DFT results

rev-vdW-DF2 gives fluorine adatom on nitrogen-precovered rhodium (111) (6.0 × 10¹⁴ N atoms/cm²) (1.01 nm² of surface per periodic cell) (remark: the layer has a lower arrangement that the search missed) a minimum bond length from adsorbed-species fluorine to surface rhodium of 1.94 Å.